{"formula": "SrHOBr (11-20) surface", "sg": "P63mc", "case": "film thickness 8.3 Å", "xc": "MS-PBEl", "theoretical smallest direct gap [eV]": 4.787}
{"formula": "intermetallic ScZnGaAl", "sg": "Pmmm", "case": "neutral Al_{Sc} center, 32-atom host supercell, chemical potentials taken from the elemental phases", "xc": "r2SCAN+rVV10", "formation energy [eV]": 2.95}
{"formula": "yttrium tin telluride Y2SnTe4", "sg": "C2/m", "case": "(0 0 1) slab, film thickness 13.5 Å", "xc": "HSE06", "electron affinity [eV]": 4.31}
{"formula": "palladium selenide Pd2Se3", "case": "neutral V_{Pd} center in a sheet, supercell of 20 atoms", "xc": "HSE06", "theoretical widest gap near the Fermi level [eV]": 0.678, "theoretical gap between filled and empty levels [eV]": 0.000}